DFT results

Calculations on FeCo2MnNi4 (P-4m2, No. 115) with RPBE yield a formation energy of -0.07 eV per atom. With GGA-PBEsol, we obtain for Mg3ZnO4 (Pm-3m) (remark: doubtful: it includes the strain energy of another functional's geometry) an energy relative to the P3m1 structure of -78.78 meV/atom.